Computed values

crystal	space group	system	theory	mean atomic volume [Å³/atom]
YLuSi2O7	C2	+1.6% biaxial strain in the (001) plane	DFT-PBE	13